DFT results

When a Pt substitutional on Al in corundum (Al2O3) (charge +2, spin 1/2, about C1 symmetry, nucleus: Pt with 6 O at 1.90 to 1.98 Å, part of the defect and with the most spin) is calculated with PBEsol on HSE06 geometries (remark: transition-metal guests' couplings missed their lab check; much of the isotropic part may be the PAW potential's error; the orbital term is left out, and may be large), the A_iso(¹⁹⁵Pt) is -452 MHz.
When Pt on Zr's site in monoclinic ZrO2 (space group P21/c) (charge -3, spin 1/2, about C1 symmetry, nucleus: Pt with 4 O at 2.02 to 2.33 Å and 1 Zr at 2.79 Å, part of the defect and with the most spin) is calculated with r2SCAN on HSE06 geometries (remark: transition-metal guests' couplings missed their lab check; this charge is never the stable one; much of the isotropic part may be the PAW potential's error; the orbital term is left out, and may be large; in a test radical the isotropic part was over 25% off the all-electron value), the A_iso(¹⁹⁵Pt) is 1079 MHz.